compound  symmetry  theory  elastic constant C44 [GPa]
Ta₂Nb₂C₃  R3m  PET-OMAD-S (machine-learned potential)  26.19